{"compound": "WSe₂", "system": "primary knock-on tungsten atom, 2H, struck atom bonded to 6 Se, 150-atom supercell, T = 0 K, r2SCAN+rVV10 lattice, kick direction near 3° off [1̄010], 38° from pointing at a bonded neighbour, straight-line path 1.6 Å from the W atom 2.9 Å in front", "method": "r2SCAN molecular dynamics", "remark": "not checked against measurements", "E_d (any lasting lattice damage) [eV]": 41.0, "displacement threshold energy E_d for creating a Frenkel pair of any atom [eV]": 41.0}
{"compound": "hexagonal GaN", "space_group": "P6₃mc, hexagonal", "system": "primary knock-on nitrogen atom, wurtzite-type, 192-atom supercell at 0 K, recoil atom 4-fold coordinated by Ga, launched along [-0.37 1 -0.63 0.32], 20° from head-on with a bonding partner, Ga atom 1.8 Å along the launch line and 0.7 Å off it", "method": "r2SCAN molecular dynamics", "remark": "not checked against measurements; may depend on the k-points and the cell's size", "E_d (any lasting lattice damage) [eV]": 28.4, "displacement threshold energy E_d for creating a Frenkel pair of any atom [eV]": 28.4}
{"compound": "AlF₃", "system": "primary knock-on fluorine atom, 176-atom α-AlF₃ supercell at 0 K, 2-fold Al-coordinated recoil atom, direction ≈ [101̄0] + 3°, 49° to the nearest bond, b = 0.3 Å for the F atom 5.0 Å ahead", "method": "r2SCAN molecular dynamics", "remark": "not checked against measurements", "E_d (any lasting lattice damage) [eV]": 28.4, "displacement threshold energy E_d for creating a Frenkel pair of any atom [eV]": 28.4}
{"compound": "Sb₂Te₃", "system": "primary knock-on tellurium atom, tetradymite structure, primary knock-on with 6 Sb bonds, 140 atoms at 0 K, r2SCAN+rVV10 cell, initial momentum along [0.07 -1 0.93 0.13], 47° from the nearest bonded neighbour, 1.9 Å impact parameter on the Te atom 4.0 Å ahead", "method": "r2SCAN molecular dynamics", "remark": "not checked against measurements", "E_d (any lasting lattice damage) [eV]": 12.5, "displacement threshold energy E_d for creating a Frenkel pair of any atom [eV]": 12.5}